Computed values

| crystal | symmetry | functional | remark | result |
|---|---|---|---|---|
| GaSiAsS | P3m1 | r2SCAN+rVV10 and r2SCAN | signs depend on the cell's orientation | piezoelectric strain tensor component d15 0.4 pC/N; piezoelectric strain tensor component d22 0.8 pC/N; piezoelectric strain tensor component d31 0.5 pC/N; piezoelectric strain tensor component d33 -2.3 pC/N |
| ZnMnTe2 | P-4m2 | r2SCAN+rVV10 and PBEsol+U | signs depend on the cell's orientation | piezoelectric strain tensor component d15 0.7 pC/N; piezoelectric strain tensor component d31 1.6 pC/N |
| Ca₃Gd₄O₉ | R3 | r2SCAN and HSE06 | signs depend on the cell's orientation | piezoelectric strain tensor component d11 1.7 pC/N; piezoelectric strain tensor component d14 1.7 pC/N; piezoelectric strain tensor component d15 -19.6 pC/N; piezoelectric strain tensor component d22 -6.1 pC/N; piezoelectric strain tensor component d31 0.8 pC/N; piezoelectric strain tensor component d33 -0.8 pC/N |
| La6MnSn2S14 | P3 | r2SCAN and PBEsol+U | signs depend on the cell's orientation | piezoelectric strain tensor component d11 -0.3 pC/N; piezoelectric strain tensor component d14 0.0 pC/N; piezoelectric strain tensor component d15 -2.7 pC/N; piezoelectric strain tensor component d22 0.4 pC/N; piezoelectric strain tensor component d31 -19.9 pC/N; piezoelectric strain tensor component d33 46.9 pC/N |
| TaMnRuSn | F-43m | r2SCAN | signs depend on the cell's orientation | piezoelectric strain tensor component d14 -3.9 pC/N |
| Sr₂Al₂O₅ | Ima2 | r2SCAN | signs depend on the cell's orientation | piezoelectric strain tensor component d15 -12.3 pC/N; piezoelectric strain tensor component d24 -1.4 pC/N; piezoelectric strain tensor component d31 -6.3 pC/N; piezoelectric strain tensor component d32 1.6 pC/N; piezoelectric strain tensor component d33 3.2 pC/N |
| CaZrO₃ | R3c | r2SCAN | signs depend on the cell's orientation | piezoelectric strain tensor component d15 15.6 pC/N; piezoelectric strain tensor component d22 2.9 pC/N; piezoelectric strain tensor component d31 -2.8 pC/N; piezoelectric strain tensor component d33 11.9 pC/N |
| CdZnTeSe | R3m | r2SCAN+rVV10 and r2SCAN | signs depend on the cell's orientation | piezoelectric strain tensor component d15 -2.9 pC/N; piezoelectric strain tensor component d22 1.6 pC/N; piezoelectric strain tensor component d31 0.0 pC/N; piezoelectric strain tensor component d33 0.7 pC/N |
| Cu₂WSe₄ | P-42m | r2SCAN+rVV10 and r2SCAN | signs depend on the cell's orientation | piezoelectric strain tensor component d14 3.9 pC/N; piezoelectric strain tensor component d36 6.1 pC/N |
| CuCoTeO₆ | Pc | r2SCAN+U and HSE06 | signs depend on the cell's orientation | piezoelectric strain tensor component d31 0.3 pC/N; piezoelectric strain tensor component d32 0.7 pC/N; piezoelectric strain tensor component d33 -0.6 pC/N; piezoelectric strain tensor component d35 -0.4 pC/N |
| NaSbP2S6 | P21 | r2SCAN | signs depend on the cell's orientation | piezoelectric strain tensor component d34 6.1 pC/N; piezoelectric strain tensor component d36 -1.5 pC/N |
| Zr2Pd2InSb | I-42d | r2SCAN | signs depend on the cell's orientation | piezoelectric strain tensor component d14 -1.5 pC/N; piezoelectric strain tensor component d36 -1.4 pC/N |
| NiTi(PO₄)₂ | R3 | r2SCAN+U and HSE06 | signs depend on the cell's orientation | piezoelectric strain tensor component d11 0.5 pC/N; piezoelectric strain tensor component d14 -0.1 pC/N; piezoelectric strain tensor component d15 -2.0 pC/N; piezoelectric strain tensor component d22 0.2 pC/N; piezoelectric strain tensor component d31 0.1 pC/N; piezoelectric strain tensor component d33 -1.0 pC/N |
| Hg₂SnSiP₄ | I-4 | r2SCAN | signs depend on the cell's orientation | piezoelectric strain tensor component d14 4.9 pC/N; piezoelectric strain tensor component d15 -1.4 pC/N; piezoelectric strain tensor component d31 -0.6 pC/N; piezoelectric strain tensor component d36 -4.2 pC/N |
| B₂S₂O₉ | C2 | r2SCAN+rVV10 and r2SCAN | signs depend on the cell's orientation | piezoelectric strain tensor component d34 -3.0 pC/N; piezoelectric strain tensor component d36 -1.3 pC/N |
| CaFeOS | P6₃mc | r2SCAN and HSE06 | signs depend on the cell's orientation | piezoelectric strain tensor component d15 18.2 pC/N; piezoelectric strain tensor component d31 5.4 pC/N; piezoelectric strain tensor component d33 -10.8 pC/N |
| AgB₃O₅ | Pna2₁ | r2SCAN | signs depend on the cell's orientation | piezoelectric strain tensor component d15 0.2 pC/N; piezoelectric strain tensor component d24 2.6 pC/N; piezoelectric strain tensor component d31 -2.7 pC/N; piezoelectric strain tensor component d32 3.4 pC/N; piezoelectric strain tensor component d33 -1.7 pC/N |
| CuNi₂TeO₆ | P1 | r2SCAN+U and HSE06 | signs depend on the cell's orientation | piezoelectric strain tensor component d21 0.8 pC/N; piezoelectric strain tensor component d22 -0.9 pC/N; piezoelectric strain tensor component d23 -0.7 pC/N; piezoelectric strain tensor component d24 0.7 pC/N; piezoelectric strain tensor component d25 -1.6 pC/N; piezoelectric strain tensor component d26 -0.7 pC/N |
| Li₂ZnGeS₄ | Pc | r2SCAN | signs depend on the cell's orientation | piezoelectric strain tensor component d31 -0.4 pC/N; piezoelectric strain tensor component d32 0.5 pC/N; piezoelectric strain tensor component d33 -0.1 pC/N; piezoelectric strain tensor component d35 4.0 pC/N |
| BaCrTeO₆ | C2 | r2SCAN and HSE06 | signs depend on the cell's orientation | piezoelectric strain tensor component d14 24.3 pC/N; piezoelectric strain tensor component d16 28.7 pC/N; piezoelectric strain tensor component d21 -2.1 pC/N; piezoelectric strain tensor component d22 3.1 pC/N; piezoelectric strain tensor component d23 1.0 pC/N; piezoelectric strain tensor component d25 3.7 pC/N |
| chalcopyrite AgAlS2 | I-42d | r2SCAN | signs depend on the cell's orientation | piezoelectric strain tensor component d14 13.8 pC/N; piezoelectric strain tensor component d36 5.1 pC/N |
| Sr₆Bi₂O₁₁ | P1 | r2SCAN | signs depend on the cell's orientation | piezoelectric strain tensor component d31 0.2 pC/N; piezoelectric strain tensor component d32 0.0 pC/N; piezoelectric strain tensor component d33 -0.2 pC/N; piezoelectric strain tensor component d34 -0.3 pC/N; piezoelectric strain tensor component d35 1.1 pC/N; piezoelectric strain tensor component d36 -0.3 pC/N |
| K₃Cu(CN)₄ | R3c | r2SCAN | signs depend on the cell's orientation | piezoelectric strain tensor component d15 -10.8 pC/N; piezoelectric strain tensor component d22 10.1 pC/N; piezoelectric strain tensor component d31 -11.7 pC/N; piezoelectric strain tensor component d33 14.1 pC/N |
| Ag₂In₂Te₃S | C2 | r2SCAN+rVV10 and r2SCAN | signs depend on the cell's orientation | piezoelectric strain tensor component d14 -0.5 pC/N; piezoelectric strain tensor component d16 -5.7 pC/N; piezoelectric strain tensor component d21 -2.6 pC/N; piezoelectric strain tensor component d22 -2.3 pC/N; piezoelectric strain tensor component d23 7.1 pC/N; piezoelectric strain tensor component d25 3.4 pC/N |